PdInSn (space group Amm2)
functional: PBEsol
remark: doubtful
near-Fermi-level density of states (DOS, window half-width ≈ 0.2 eV): 0.460 states/eV per atom

tetragonal Mg2AgSn2 (space group I4_1/amd)
functional: PBE
near-Fermi-level density of states (DOS, window half-width ≈ 0.2 eV): 0.418 states/eV per atom

C54-titanium disilicide, biaxially strained by +3% in the (010) plane
functional: PBE
near-Fermi-level density of states (DOS, window half-width ≈ 0.2 eV): 0.399 states/eV per atom
strain energy E_s: 31.60 meV/atom
mean in-plane normal stress in the tension-positive convention: 11.02 GPa

hexagonal CoAg (space group P-6m2), under uniaxial strain of -2.4% in the [1-100] direction
functional: WC
near-Fermi-level density of states (DOS, window half-width ≈ 0.2 eV): 1.165 states/eV per atom
mean Fermi velocity ⟨v_F⟩: 2.990 10⁵ m/s
degree of spin polarisation around E_F: -74.70 %
maximum local spin moment: 1.762 μ_B

PdTe2 (space group P-3m1)
functional: r²SCAN+rVV10
near-Fermi-level density of states (DOS, window half-width ≈ 0.2 eV): 0.464 states/eV per atom
mean Fermi velocity ⟨v_F⟩: 6.758 10⁵ m/s

Cu3Au-type Pt3Pb
functional: SCAN
near-Fermi-level density of states (DOS, window half-width ≈ 0.2 eV): 0.284 states/eV per atom

orthorhombic CoNi2Cu3 (space group Pmmm), under uniaxial strain of -1% in the [010] direction
functional: LDA (VWN)
near-Fermi-level density of states (DOS, window half-width ≈ 0.2 eV): 0.853 states/eV per atom
degree of spin polarisation around E_F: -55.53 %
maximum local spin moment: 1.708 μ_B

Ti2HfCN2 (space group I4/mmm)
functional: PBEsol
near-Fermi-level density of states (DOS, window half-width ≈ 0.2 eV): 0.377 states/eV per atom